| compound | space group | case | method | result |
|---|---|---|---|---|
| Hf3In4 | P4/mbm | - | DFT (r2SCAN) | unit cell dimension a 10.21 angstrom; lattice parameter c 3.118 angstrom; ρ 10.16 g cm⁻³; average nearest-neighbor distance 3.050 angstrom; smallest interatomic separation 3.040 angstrom |
| K3NaAu2Bi2 | Pm | Au-site Zn (Zn_Au), 1/8 substitution | DFT (r2SCAN) | unit cell dimension a 6.285 angstrom; lattice constant b 6.459 angstrom; lattice parameter c 6.866 angstrom; ΔV/V (per-atom volumes) 0.255 % |